Simulation summary

formula, case, functional, shortest adsorbate–surface Zr–Pt distance [Å]
Zr(N(CH3)2)4 on a clean Pt(111) slab, "not dissociated, surface concentration 0.94E14 cm-2", rev-vdW-DF2, 2.84